Computed values

Calculations on Pb₂SeS [R3̄m] (superlattice, 2/2 stacking) with DFT-HSE06 yield an E_form of -0.58 eV atom⁻¹.
With rev-vdW-DF2, we obtain for MoSnTa₂S₆Se₂ [Pm] (superlattice, 2/2 stacking) an E_form of -0.76 eV atom⁻¹.
Calculations on InAu₃Cu₃Ag [P6̄m2] (superlattice, 1/1 stacking) with DFT-r2SCAN yield a volume per atom of 15.9 Å3/atom.
Calculations on GaAuCuLaGe [P4̄m2] (superlattice, 2/2 stacking) with PET-MAD-S 1.6 (machine-learned potential) yield an E_form of -0.61 eV atom⁻¹.
Calculations on Ga₄Co₆FeMn [Cmmm] (superlattice, 1/1 stacking) with DFT-PBEsol yield an average nearest-neighbor distance around Fe (CN = 14) of 2.609 angstrom.
Calculations on InNi₄Y [F4̄3m] with DFT-PBEsol yield an E_form of -0.41 eV atom⁻¹.
With PET-MAD-S 1.6 (machine-learned potential), we obtain for chalcopyrite copper gallium telluride [I4̄2d] an E_form of -0.36 eV atom⁻¹. Experimentally, it has a formation enthalpy of -168.2 kJ/mol.
With HSEsol, we obtain for ZnRbAs [P6₃/mmc] a volume per atom of 27.7 Å3/atom.
With PET-MAD-S 1.6 (machine-learned potential), we obtain for Au₄AgSr [P6̄m2] an E_form of -0.43 eV atom⁻¹.
Calculations on L12 Pt₃Ti with RPA@r2SCAN yield an E_form of -0.88 eV atom⁻¹.
Calculations on Ga₂SSe₂ [I4₁md] with DFT-r2SCAN yield an electron effective mass m* of 0.24 m0.
Calculations on IrFeRh₆ [P3̄m1] (superlattice, 2/2 stacking) with DFT-PBEsol yield a calculated energy gap of 0.00 eV.
With DFT-HSE06, we obtain for RbCsC₂N₂ [Pc] (superlattice, 2/2 stacking) an average nearest-neighbor distance around Cs (CN = 8) of 3.424 angstrom and an average nearest-neighbor distance around Rb (CN = 8) of 3.316 angstrom.
Calculations on ZrScP₂ [R3̄m] with SG4 yield an E_form of -1.52 eV atom⁻¹.
Calculations on Zn₂PdY₃ [P4/mmm] with DFT-r2SCAN yield a unit-cell edge length a of 3.546 angstrom, a unit-cell edge length c of 10.58 angstrom, a ρ_calc of 6.292 g/cm3, an average nearest-neighbour interatomic distance of 3.049 angstrom and an average nearest-neighbor distance around Pd (CN = 8) of 3.037 angstrom.
With DFT-PBEsol, we obtain for Nb3V3Ru2 [C2/m] (2 + 2 superlattice) a volume per atom of 14.7 Å3/atom.
Calculations on HgAu₂Li₂Hf [Cm] with DFT-r2SCAN yield a volume per atom of 17.9 Å3/atom.
Calculations on delafossite CuInO2 [R-3m] with vdW-DF2 (remark: doubtful: it includes the strain energy of another functional's geometry) yield an E_form of -1.33 eV atom⁻¹.
Calculations on Ni₂YbAs₂ [I4/mmm] with PET-OMat-S (machine-learned potential) yield a volume per atom of 15.8 Å3/atom.
Calculations on Pt₂NbTaSe₆Te₂ [P3m1] (superlattice, 1/1 stacking) with WC (remark: doubtful: it includes the strain energy of another functional's geometry) yield an E_form of -0.48 eV atom⁻¹.
Calculations on CrFeSi2 [Fm-3m] with rSCAN yield a calculated energy gap of 0.00 eV.
With PET-OMAD-S (machine-learned potential), we obtain for RbScSeS [Pc] (2 + 2 superlattice) a bulk modulus B of 44 GPa.
With DFT (LDA), we obtain for TlNb₃ [Pm3̄n] a density of states within about 0.4 eV of the Fermi energy of 1.352 states/eV per atom.
Calculations on PbZrCa₂O₆ [C2/m] with SevenNet-l3i5 (machine-learned potential) yield a bulk modulus B of 132 GPa.